Calculated properties

According to HSE06, AlLaSe3 (R-3c, no. 167) has a formation energy from the elements of -1.51 eV per atom.

At the N12 level, Zr2VAg (P4/mmm) shows a formation energy from the elements of 0.03 eV per atom.

At the r2SCAN+D3(BJ) level, C16H16N2O4 (P-1, no. 2) shows a formation energy from the elements of -0.26 eV per atom.

At the PBEsol level, Heusler TiRu2Al (Fm-3m) shows a formation energy from the elements of -0.74 eV per atom.

At the PBEsol level, Pb2MgSbP (Cmc21) shows a formation energy from the elements of -0.10 eV per atom.

At the PET-OMAD-S (machine-learned potential) level, AlCsTe2 (Ama2, no. 40) shows a formation energy from the elements of -0.78 eV per atom.

At the PET-OMat-S (machine-learned potential) level, Cu3AlCo3 (Imm2, no. 44) shows a formation energy from the elements of 0.03 eV per atom.

According to optB88-vdW, GaHfS2 (R-3m, no. 166) has a formation energy from the elements of -1.32 eV per atom.

At the HSE06 level, PbSr5S6 (P-31m, no. 162) shows a formation energy from the elements of -1.92 eV per atom.

According to r²SCAN, SnSi5CGe5 (P3m1) has a formation energy from the elements of 0.26 eV per atom.

At the r²SCAN level, Hg3Ti9CN2 (P-3m1, no. 164) shows a formation energy from the elements of -0.85 eV per atom.

At the HSE06 level, calcium magnesium dioxide (CaMgO2) (Pmmn, no. 59) shows a formation energy from the elements of -2.84 eV per atom.

At the MACE-MPA-0 (machine-learned potential) level, Ca2Ir4InGe3 (P-4m2) shows a formation energy from the elements of -0.55 eV per atom.

According to SevenNet-l3i5 (machine-learned potential), Sc2NO (R-3m) has a formation energy from the elements of -2.54 eV per atom.

According to PET-OMat-S (machine-learned potential), Mn3HgSe3Te (P3m1, no. 156) (remark: not the ground state) has a formation energy from the elements of -0.28 eV per atom.

At the PET-OMAD-S (machine-learned potential) level, Pb3Sn3STe5 (Cm, no. 8) shows a formation energy from the elements of -0.35 eV per atom.

According to vdW-DF, W2SnSe8 (P-3m1, no. 164) (remark: doubtful: it includes the strain energy of another functional's geometry) has a formation energy from the elements of -0.02 eV per atom.

According to MACE-MPA-0 (machine-learned potential), Cu3NO3Se (R3c) has a formation energy from the elements of -0.18 eV per atom.

According to r²SCAN, RuCr2 (P-3m1, no. 164) (remark: doubtful) has a formation energy from the elements of 0.14 eV per atom.

At the PBEsol level, K2Te5 (C2/m, no. 12) shows a formation energy from the elements of -0.50 eV per atom.

At the PBEsol level, NiPdFe3Mn (Pm, no. 6) shows a formation energy from the elements of 0.11 eV per atom.

According to PBE+U, Cu3Mn4SmO12 (Im-3, no. 204) has a formation energy from the elements of -1.85 eV per atom.

According to PBEsol, Ti2Ba3O7 (Imm2, no. 44) has a formation energy from the elements of -3.19 eV per atom.

According to PBEsol, Au2LaGeSb (P4/nmm, no. 129) has a formation energy from the elements of -0.61 eV per atom.

According to r2SCAN+rVV10, Sc6TeO4 (C2/m) has a formation energy from the elements of -2.37 eV per atom.

According to r2SCAN+rVV10, wilkmanite (Ni3Se4) (C2/m) (remark: doubtful: it includes the strain energy of another functional's geometry) has a formation energy from the elements of -0.33 eV per atom.

At the RPA@PBEsol level, CrRu2ZnN (P4/mmm) (remark: doubtful: it includes the strain energy of another functional's geometry) shows a formation energy from the elements of 0.01 eV per atom.

According to PBEsol, Be7MgS5Se3 (P3m1, no. 156) has a formation energy from the elements of -0.99 eV per atom.

According to PBEsol, Ni4Fe5Si3 (Imm2, no. 44) (Imm2 site ordering, fraction of unlike pairs = 50%) has a formation energy from the elements of -0.36 eV per atom.

At the PET-OMAD-S (machine-learned potential) level, NbWS4 (P-6m2, no. 187) (remark: doubtful: it includes the strain energy of another functional's geometry) shows a formation energy from the elements of -1.00 eV per atom.

According to LDA, Ti2WSiC4 (P3m1, no. 156) (remark: doubtful: it includes the strain energy of another functional's geometry) has a formation energy from the elements of 0.08 eV per atom.

According to rVV10, NbTaSe (P4mm, no. 99) has a formation energy from the elements of -0.44 eV per atom.